{"compound": "LaPt", "space_group": "Fm-3m", "system": "(110) surface, 16.8 Å film", "method": "DFT (PBEsol)", "D(E) averaged from about 0.2 eV below to about 0.2 eV above EF [states/eV per atom]": 0.576}
{"compound": "tetragonal YAuBi2", "space_group": "P4/nmm", "method": "optB86b-vdW", "D(E) averaged from about 0.2 eV below to about 0.2 eV above EF [states/eV per atom]": 0.405}
{"compound": "hexagonal Ca3Pd2In3Ge", "space_group": "P-62m", "system": "(10-10) facet, 19.7 Å thick", "method": "HSE12s", "D(E) averaged from about 0.2 eV below to about 0.2 eV above EF [states/eV per atom]": 0.303}
{"compound": "orthorhombic CrRu3", "space_group": "Imm2", "system": "(100) facet, 4.0 Å thick", "method": "r2SCAN meta-GGA", "remark": "doubtful: a missing or small moment may come from starting with too little spin, or none", "D(E) averaged from about 0.2 eV below to about 0.2 eV above EF [states/eV per atom]": 1.326}